DFT results

YCo3Ti2N4 (P21/m) by DFT (r2SCAN) → formation energy from the elements -1.13 eV atom⁻¹